Calculated properties

Compound	Case	Functional	Remark	Result
amorphous Al$_2$O$_3$ with 7.2 OH/nm²	reaction Mo(cht)(CO)3 → Mo(cht)(CO)2* + CO (Mo(cht)(CO)3 = tricarbonyl(cycloheptatriene)molybdenum) at a full inhibitor layer of (dimethylamino)trimethylsilane (bound by SiMe3(NMe2) + H* → SiC3H9* + C2H7N; 2.7 per nm²), less one molecule per cell,, 1.11 nm² periodic slab model	rev-vdW-DF2//r2SCAN+rVV10	not checked against measurements; one patch of a glass that a learned potential made; the slab has a lower form	ΔE$_r$ for forming the adsorbed products from the non-interacting reactants 0.11 eV; ΔE, separated reactants → separated products 0.39 eV
a-Si$_3$N$_4$ with 4.3 NH$_2$/nm² and 4.3 NH/nm²	reaction N-H* + MoCp2H2 → N-MoH(C5H5)2* + H2 (MoCp2H2 = bis(cyclopentadienyl)dihydridomolybdenum) at a full inhibitor layer of acetylacetone (enol) (bound by Hacac + NH2* → C5H7O2* + NH3; 3.4 per nm²), less one molecule per cell,, 1.16 nm² periodic slab model	r2SCAN+rVV10	not checked against measurements; its edge-sharing tetrahedra may be unusually reactive; one patch of a glass that a learned potential made; the separated products may be too high; the slab has a lower form	ΔE, separated reactants → separated products 0.99 eV
dissociation of TaNBr$_3$* into TaNBr$_2$* and Br* on N-terminated ε-TaN(10-11)	-	rev-vdW-DF2	this method puts whole depositions too far uphill	reaction energy with each species adsorbed separately -0.64 eV
surface decomposition of CH$_3$C(CH$_3$)N* to CH$_3$C(CH$_2$)N* + H* on the Al termination of θ-CuAl$_2$(001)	-	RPBE//rev-vdW-DF2	not checked against measurements	reaction energy with each species adsorbed separately 0.19 eV
amorphous HfO$_2$ with 6.7 OH/nm²	reaction O-H* + Hf(MeCp)2Me2 → O-Hf(MeCp)Me2* + MeCpH (Hf(MeCp)2Me2 = dimethylbis(methylcyclopentadienyl)hafnium) at a full inhibitor layer of butanethiol (bound by BuSH + OH* → C4H9S* + H2O; 3.3 per nm²), less one molecule per cell,, 1.19 nm² periodic slab model	ωB97M-V//r2SCAN+rVV10	not checked against measurements; one patch of a glass that a learned potential made; the separated products may be too high	ΔE, separated reactants → separated products -0.42 eV
bond scission of adsorbed MoO(OH)Br$_2$ that gives MoO$_2$Br$_2$* and H* on molybdenum (111)	-	rev-vdW-DF2	this method puts whole depositions too far uphill	reaction energy with each species adsorbed separately -0.91 eV
bond scission of adsorbed CH$_2$CCCH$_2$CHC that gives CH$_2$CCCHCHC* and H* on iridium (211)	-	RPBE//rev-vdW-DF2	not checked against measurements	reaction energy with each species adsorbed separately -0.06 eV
amorphous SiO$_2$ with 4.1 OH/nm²	reaction O-[C4H12NSi]* + Hf(MeCp)2Me(OMe) → O-Hf(MeCp)2(OMe)* + [C4H12NSi]Me (Hf(MeCp)2Me(OMe) = methoxo(methyl)bis(methylcyclopentadienyl)hafnium) at a full inhibitor layer of bis(dimethylamino)dimethylsilane (bound by SiMe2(NMe2)2 + H* → SiC4H12N* + C2H7N; 2.1 per nm²), less one molecule per cell,, 1.45 nm² periodic slab model	HSE06-D3(BJ)//r2SCAN+rVV10	not checked against measurements; one patch of a glass that a learned potential made; the reference layer relaxed to a lower form; the slab has a lower form	ΔE$_r$ for forming the adsorbed products from the non-interacting reactants -0.12 eV; ΔE, separated reactants → separated products -0.29 eV
amorphous-phase SrTiO$_3$	reaction Sr-O + H2O → Sr-OH + H-O of one molecule with one Sr-O bond, averaged over 3 representative bonds	r2SCAN on r2SCAN+rVV10 geometries	the same calculation in r2SCAN+rVV10 missed its lab check on reaction energies; a learned potential made the glass; the search is unsure in glasses with a metal; at some sites the attacked bond doesn't fully break	energy change on reaction, starting from the free gas and the gas-free glass (negative when favoured) 0.06 eV
surface step SiH$_4$(ads) → SiH$_3$(ads) + H(ads) on CsCl-structured RuSi(110) with mixed Ru/Si termination	-	rev-vdW-DF2	not checked against measurements	reaction energy with each species adsorbed separately 0.00 eV
CHCCHC(C)CHC* → CCHC(C)CHC* + CH* on Ru(10-11)	-	RPBE//rev-vdW-DF2	not checked against measurements	reaction energy with each species adsorbed separately -1.02 eV
reaction MoH2Cp2* → MoH2(cyclo[CCHCHCHCH])(Cp)* + H* on Si-terminated tetragonal MoSi2(112)	-	RPBE//rev-vdW-DF2	this method puts whole depositions too far uphill	reaction energy with each species adsorbed separately -0.62 eV
reaction Al(N(CH3)2)(iPr-amd)* → Al(N(CH3)2)* + iPr-amd* on Al/Ni-terminated NiAl(110)	iPr-amd: N,N'-diisopropylacetamidinate	optB88-vdW//rev-vdW-DF2	this method puts whole depositions too far uphill	reaction energy with each species adsorbed separately 1.06 eV
the reaction SiCl3CH3* → SiCl2CH3* + Cl* on Si-terminated HfSi(210) (axes b < c < a)	-	optB88-vdW//rev-vdW-DF2	not checked against measurements	reaction energy with each species adsorbed separately -1.88 eV
SiO$_2$ (amorphous, Si:OH = 6:1, model formula Si$_{36}$O$_{75}$H$_6$)	reaction Si-OH + NH3 → Si-NH2 + H2O of one molecule with one Si-OH bond, lowest located in a site search for this bond type	PBE0-D3(BJ) on r2SCAN+rVV10 geometries	the same calculation in r2SCAN+rVV10 missed its lab check on reaction energies; the glass is a bond-switching model	E(reacted glass) + E(gas-phase by-product) − E(pristine glass) − E(gas-phase reactant) 0.32 eV
chlorine-passivated (2×1) reconstruction of the silicon (001) surface, outside the reaction site	reaction Cl* + H* → HCl(g) (recombinative desorption) at the two atoms of one dimer (Ge-Cl and Ge-H), 2.36 nm² simulation cell	RPBE//r2SCAN+rVV10	not checked against measurements	reaction energy ΔE$_r$ to the isolated products 1.35 eV; energy change of reaction up to the adsorbed products 1.32 eV; desorption energy of the gaseous product 0.03 eV
reaction Ru(acac)3* → Ru(CH3C(O)CC(CH3)O)(acac)2* + H* on Al-terminated RuAl(100)	acac: acetylacetonate	r2SCAN+rVV10//rev-vdW-DF2	this method puts whole depositions too far uphill; close to its periodic image, so may depend on the cell's size	reaction energy with each species adsorbed separately -2.31 eV
bare (100) face of TiN	reaction MoCl5 → MoCl4* + Cl* at a full inhibitor layer of HCOOH (bound by HCOOH → CHO2* + ½ H2; 5.6 per nm²), 1.78 nm² periodic slab model	r2SCAN+rVV10	not checked against measurements; a product has no bond to the surface, and might desorb	ΔE$_r$ for forming the adsorbed products from the non-interacting reactants 0.15 eV
Cu (111), bare	reaction SiH3(NiPr2) → SiH2(NiPr2)* + H* (SiH3(NiPr2) = (diisopropylamino)silane) at a full inhibitor layer of aniline (bound by aniline → C6H6N* + ½ H2; 5.4 per nm²), less one molecule per cell,, 1.48 nm² periodic slab model	optB88-vdW//r2SCAN+rVV10	not checked against measurements	ΔE$_r$ for forming the adsorbed products from the non-interacting reactants 1.51 eV
dissociation of CH$_2$NH$_2$* into CH$_2$* and NH$_2$* on Mo/N-terminated β-Mo$_2$N(001)	-	RPBE//rev-vdW-DF2	not checked against measurements; the program warned about an electronic state	reaction energy with each species adsorbed separately -0.36 eV
reaction Ni(CH2CHCH2)(Cp)* → Ni(Cp)* + CH2CHCH2* on Si-terminated NiSi2(111)	-	RPBE//rev-vdW-DF2	this method puts whole depositions too far uphill	reaction energy with each species adsorbed separately -1.08 eV
fluorinated rutile GeO2(110), with 5.6 terminal F and 5.6 bridging F per nm²	etch step *GeF2 + HCl(g) → *GeF2-Cl + H (on 1 O) (HCl splitting its H-Cl bond), at a site with one Ge that starts bonded to O at 1.84, O at 1.84, O at 1.86, O at 1.86, F at 1.92 and F at 1.92 Å, 1.07 nm² cell	RPBE//r2SCAN+rVV10	not checked against measurements; other bonds change too; sensitive to the slab's thickness; the product isn't quite the equation's	reaction energy from separated reactants to product 2.83 eV
pristine (001) facet of anatase TiO$_2$	etch step *Ti + *OH + HF(g) → *Ti-F + H2O(g) (HF turning OH into H2O; once the site has reacted with 1 HF), in-plane supercell area: 1.28 nm2	ωB97M-V//r2SCAN+rVV10	not checked against measurements	E$_{rxn}$, isolated reactants to isolated products 0.31 eV; overall reaction energy at the most favorable site found, separated reactants to separated products -0.23 eV
elementary step CH$_2$NH$_2$* → CH$_2$* + NH$_2$* on Al-terminated γ-phase TiAl(110)	-	rev-vdW-DF2	not checked against measurements	reaction energy with each species adsorbed separately -1.13 eV
dissociation of Rh(acac)(CO)$_2$* into Rh(CO)$_2$* and acac* on the Rh(111) surface	acac: acetylacetonate	RPBE//rev-vdW-DF2	this method puts whole depositions too far uphill	reaction energy with each species adsorbed separately 0.41 eV
CHCN* → CH* + CN* on Ni(111)	-	optB88-vdW//rev-vdW-DF2	not checked against measurements	reaction energy with each species adsorbed separately -0.27 eV
hydrogen-passivated (2×1) reconstruction of the silicon (001) surface, outside the reaction site	reaction BH2* + H* → BH* + H2(g) (elimination from an adsorbed fragment; the group's H leaves with the other site's H) at the two atoms of one dimer (Si-BH2 and Si-H), 2.36 nm² simulation cell	rev-vdW-DF2//r2SCAN+rVV10	not checked against measurements	ΔE$_r$ at the best site identified, products at infinite separation 1.43 eV
organosilicate glass (SiCOH) with two methyl groups to three Si (modelled as Si27C18O45H54)	reaction Si-CH3 + H2 → Si-H + CH4 of one molecule with one Si-CH3 bond, at one 1.83 Å bond picked for a low transition state, with the attacked Si bonded to 3 O and 1 C, and the leaving C to 3 H and 1 Si at angles of 110°, 111° and 113° to the bond	rev-vdW-DF2 on r2SCAN+rVV10 geometries	the same calculation in r2SCAN+rVV10 missed its lab check on reaction energies; the glass is a bond-switching model	E(reacted glass) + E(gas-phase by-product) − E(pristine glass) − E(gas-phase reactant) -0.06 eV
bare GaN(10-10)	reaction NH3(g) → NH2* + H* (dissociative adsorption; NH2 goes to the Al atom and H to the N atom) at two bonded surface atoms (bare Al and bare N), 1.32 nm² simulation cell	HSE06-D3(BJ)//r2SCAN+rVV10	not checked against measurements; a state may be no true minimum	reaction energy relative to the separated reactants -2.35 eV
AlClI$_2$* → AlClI* + I* on Al/Co-terminated CoAl(110)	-	rev-vdW-DF2	this method puts whole depositions too far uphill; an adsorbate has partly split; a bond is so stretched that an adsorbate may be little more than its pieces	reaction energy with each species adsorbed separately -0.47 eV
the reaction CH2NH* → CH2N* + H* on Ni/Si-terminated NiSi(111)	-	r2SCAN+rVV10//rev-vdW-DF2	not checked against measurements	reaction energy with each species adsorbed separately -0.09 eV
the reaction Ta(CH3NCH2)* → Ta* + CH3NCH2* on Al-terminated Al3Ta(110)	-	optB88-vdW//rev-vdW-DF2	this method puts whole depositions too far uphill	reaction energy with each species adsorbed separately 1.06 eV